compound; space group; functional; result
MgMn₂(PO₄)₂; Amm2; r2SCAN+U; "absolute value of the nuclear quadrupole coupling constant of manganese 27.0 MHz; maximum manganese nuclear quadrupole resonance (NQR) frequency 7.59 MHz"
Ca₃LaRhO₆; R-3c; r²SCAN; "absolute value of the nuclear quadrupole coupling constant of oxygen 5.24 MHz; maximum oxygen nuclear quadrupole resonance (NQR) frequency 1.54 MHz"
In₄Sb₃As; P-43m; r2SCAN+rVV10; "absolute value of the nuclear quadrupole coupling constant of antimony 45.5 MHz; maximum antimony nuclear quadrupole resonance (NQR) frequency 13.6 MHz; electric field gradient Vzz at As 0.00 ×10²¹ V/m²"
CsRb₂IrCl₆; Pmmn; r2SCAN+rVV10; "absolute value of the nuclear quadrupole coupling constant of rubidium 9.80 MHz; maximum rubidium nuclear quadrupole resonance (NQR) frequency 5.06 MHz"
RbSbSeO₆; P312; r²SCAN; "absolute value of the nuclear quadrupole coupling constant of antimony 82.5 MHz; maximum antimony nuclear quadrupole resonance (NQR) frequency 24.7 MHz; electric field gradient Vzz at Se 1.21 ×10²¹ V/m²; Se quadrupolar asymmetry parameter ηQ 0.00; electric field gradient Vzz at O 14.4 ×10²¹ V/m²; O quadrupolar asymmetry parameter ηQ 0.74"
C₁₄H₆CoKN₂O₈; I4₁/a; r2SCAN+rVV10; "absolute value of the nuclear quadrupole coupling constant of cobalt 92.9 MHz; maximum cobalt nuclear quadrupole resonance (NQR) frequency 19.9 MHz; electric field gradient Vzz at N -5.05 ×10²¹ V/m²; N quadrupolar asymmetry parameter ηQ 0.22; absolute value of the nuclear quadrupole coupling constant of nitrogen 2.50 MHz; maximum nitrogen nuclear quadrupole resonance (NQR) frequency 2.01 MHz"
BaNi₂N₄; Cmmm; r²SCAN; "absolute value of the nuclear quadrupole coupling constant of nickel 11.2 MHz; maximum nickel nuclear quadrupole resonance (NQR) frequency 5.98 MHz; electric field gradient Vzz at N -1.06 ×10²¹ V/m²; N quadrupolar asymmetry parameter ηQ 0.70; absolute value of the nuclear quadrupole coupling constant of nitrogen 0.522 MHz; maximum nitrogen nuclear quadrupole resonance (NQR) frequency 0.483 MHz"
Sr₂TaNb₄O₉; P4/mmm; r²SCAN; "absolute value of the nuclear quadrupole coupling constant of tantalum 2947 MHz; maximum tantalum nuclear quadrupole resonance (NQR) frequency 632 MHz"